Computed values

L12 MnPt3 (Pm-3m), +2% biaxial strain in the (111) plane, other dimensions held by GGA-PBEsol → density of electronic states g(E) within roughly 0.2 eV on either side of the Fermi level 0.835 states/eV per atom, average Fermi velocity 3.977 10⁵ m/s, degree of spin polarisation around E$_F$ 25.47 %, largest single-site spin moment (m$_{max}$) 3.849 Bohr magnetons, elastic strain energy 19.57 meV/atom, direction-averaged in-plane stress σ$_{ip}$ (positive for tension) 10.08 GPa [experiment: unstrained MnPt3 (Cu3Au type, Pm-3m): ordered moment 3.64 μB (for Mn, ordered state)]
hexagonal SrCu$_3$Zn$_2$ (P6/mmm) by AM05 → density of electronic states g(E) within roughly 0.2 eV on either side of the Fermi level 0.346 states/eV per atom
monoclinic TiAg$_2$Al$_3$ (Pm) by HSE → density of electronic states g(E) within roughly 0.2 eV on either side of the Fermi level 0.273 states/eV per atom
Zr2VC (P-6m2), on the lattice of Zr2TiC by LDA → density of electronic states g(E) within roughly 0.2 eV on either side of the Fermi level 1.288 states/eV per atom
rhombohedral V$_2$WTa$_2$ (R-3m) by SCAN → density of electronic states g(E) within roughly 0.2 eV on either side of the Fermi level 1.291 states/eV per atom
orthorhombic W$_2$AuPd$_3$ (Pmm2), +0.8% [001] uniaxial strain by LDA → density of electronic states g(E) within roughly 0.2 eV on either side of the Fermi level 0.536 states/eV per atom
tetragonal Ti$_3$Zn$_2$Si (P4/mmm), in the Ti$_3$Zn$_2$Ga lattice by LDA → density of electronic states g(E) within roughly 0.2 eV on either side of the Fermi level 0.959 states/eV per atom
orthorhombic NbTi$_2$MoB$_4$ (Amm2) by HSE → density of electronic states g(E) within roughly 0.2 eV on either side of the Fermi level 0.241 states/eV per atom
tetragonal Sc$_2$NiPd (P4/mmm) by HSE (remark: doubtful) → density of electronic states g(E) within roughly 0.2 eV on either side of the Fermi level 0.475 states/eV per atom
BaCa (P63/mmc) by MS-B86bl → density of electronic states g(E) within roughly 0.2 eV on either side of the Fermi level 1.304 states/eV per atom, average Fermi velocity 2.501 10⁵ m/s
rhombohedral InCu$_2$Sn$_4$ (R-3m), +2% biaxial strain in (11-20), no Poisson relaxation by optB86b-vdW → density of electronic states g(E) within roughly 0.2 eV on either side of the Fermi level 0.415 states/eV per atom
alpha-Sn, under +4.5% shear between [110] and [001] by TPSS → density of electronic states g(E) within roughly 0.2 eV on either side of the Fermi level 0.082 states/eV per atom, elastic strain energy 5.444 meV/atom, tangential stress 1.139 GPa
cubic NbVMo$_2$ (Fm-3m) by HSE → density of electronic states g(E) within roughly 0.2 eV on either side of the Fermi level 0.545 states/eV per atom, average Fermi velocity 7.989 10⁵ m/s, Voigt–Reuss–Hill shear modulus 67.33 GPa, VRH Young's modulus 184.8 GPa, C$_{11}$ 420.4 GPa, C$_{12}$ 152.5 GPa
Ca2SiAl (Cmcm), on the lattice of Ca2GaAl by HSE → density of electronic states g(E) within roughly 0.2 eV on either side of the Fermi level 0.450 states/eV per atom
TiPt5P (P4/mmm), +1.5% shear strain between [110] and [001] by HSE → density of electronic states g(E) within roughly 0.2 eV on either side of the Fermi level 0.404 states/eV per atom, elastic strain energy 0.518 meV/atom, tangential stress 0.776 GPa
Ta3W5 (Im-3m) by GGA-PBEsol → density of electronic states g(E) within roughly 0.2 eV on either side of the Fermi level 0.473 states/eV per atom, Voigt–Reuss–Hill shear modulus 110.0 GPa, VRH Young's modulus 291.7 GPa, C$_{11}$ 445.8 GPa, C$_{12}$ 196.2 GPa, C$_{44}$ 101.1 GPa
ε-TiO by v2-sregTM → density of electronic states g(E) within roughly 0.2 eV on either side of the Fermi level 0.125 states/eV per atom
monoclinic PbSi$_3$C$_3$Sn (Pm), (001)-plane biaxial strain: +2% by AM05 → density of electronic states g(E) within roughly 0.2 eV on either side of the Fermi level 0.289 states/eV per atom, elastic strain energy 7.874 meV/atom, direction-averaged in-plane stress σ$_{ip}$ (positive for tension) 3.906 GPa
orthorhombic NbW (Cmmm) by r²SCAN → density of electronic states g(E) within roughly 0.2 eV on either side of the Fermi level 0.668 states/eV per atom, average Fermi velocity 7.090 10⁵ m/s, Voigt–Reuss–Hill shear modulus 71.75 GPa, VRH Young's modulus 196.1 GPa, Poisson's ratio (Hill) 0.367, longitudinal sound speed in the polycrystalline material 4.988 km s⁻¹
rhombohedral VCo$_3$Si$_4$ (R3) by LDA → density of electronic states g(E) within roughly 0.2 eV on either side of the Fermi level 0.893 states/eV per atom
Cr3Si-type Nb$_3$Rh, (111)-plane biaxial strain: +1% by r²SCAN → density of electronic states g(E) within roughly 0.2 eV on either side of the Fermi level 0.661 states/eV per atom, elastic strain energy 3.039 meV/atom, direction-averaged in-plane stress σ$_{ip}$ (positive for tension) 2.845 GPa
cubic Ca$_2$PdRh (Fm-3m), in the Ca$_2$PdAu lattice by LDA → density of electronic states g(E) within roughly 0.2 eV on either side of the Fermi level 0.398 states/eV per atom
hexagonal ZrZn$_2$ (P-62m) by GGA-PBEsol (remark: doubtful: the average over energy may be far from the value at the Fermi level itself, and can even change the other way) → density of electronic states g(E) within roughly 0.2 eV on either side of the Fermi level 0.369 states/eV per atom
trigonal WRu$_3$N$_4$ (P3m1), in the WMo$_3$N$_4$ lattice by HSE → density of electronic states g(E) within roughly 0.2 eV on either side of the Fermi level 0.288 states/eV per atom
tetragonal FePd$_2$Cu (P4/mmm) by PBEsol+SOC → density of electronic states g(E) within roughly 0.2 eV on either side of the Fermi level 0.715 states/eV per atom, largest single-site spin moment (m$_{max}$) 3.016 Bohr magnetons, max. abs. orbital moment on a single atom 0.074 Bohr magnetons
rhombohedral HfCoNiSi$_3$ (R3m), P = 2 GPa by WC → density of electronic states g(E) within roughly 0.2 eV on either side of the Fermi level 0.347 states/eV per atom
tetragonal LaCoSb$_2$ (P4/nmm) by GGA-PBEsol → density of electronic states g(E) within roughly 0.2 eV on either side of the Fermi level 0.628 states/eV per atom, degree of spin polarisation around E$_F$ 9.27 %, largest single-site spin moment (m$_{max}$) 0.809 Bohr magnetons
cubic LiBa$_2$RuO$_6$ (Fm-3m) by HSE → density of electronic states g(E) within roughly 0.2 eV on either side of the Fermi level 0.485 states/eV per atom
NiGaAs (F-43m) by r2SCAN+rVV10 → density of electronic states g(E) within roughly 0.2 eV on either side of the Fermi level 0.308 states/eV per atom, average Fermi velocity 6.973 10⁵ m/s, direction-averaged ω$_p$ 5.147 eV, bulk resistivity × MFP, directional mean 13.56 10⁻¹⁶ Ω m²
rhombohedral BaPdCuGa (R3m) by r²SCAN → density of electronic states g(E) within roughly 0.2 eV on either side of the Fermi level 0.599 states/eV per atom, average Fermi velocity 5.306 10⁵ m/s, direction-averaged ω$_p$ 5.294 eV, unscreened plasma energy in the basal plane 6.289 eV, bulk resistivity × MFP, directional mean 12.35 10⁻¹⁶ Ω m², resistivity–mean free path product in the basal plane 9.200 10⁻¹⁶ Ω m²
hexagonal BaPd$_2$Cu$_3$ (P6/mmm) by GGA-PBEsol → density of electronic states g(E) within roughly 0.2 eV on either side of the Fermi level 0.301 states/eV per atom, Voigt–Reuss–Hill shear modulus 41.31 GPa, VRH Young's modulus 109.2 GPa, C$_{11}$ 134.3 GPa, C$_{12}$ 70.24 GPa, C$_{13}$ 83.28 GPa
orthorhombic SrZn (Cmcm), in the SrAl lattice by r²SCAN → density of electronic states g(E) within roughly 0.2 eV on either side of the Fermi level 0.911 states/eV per atom, average Fermi velocity 4.009 10⁵ m/s, direction-averaged ω$_p$ 4.368 eV, bulk resistivity × MFP, directional mean 14.81 10⁻¹⁶ Ω m²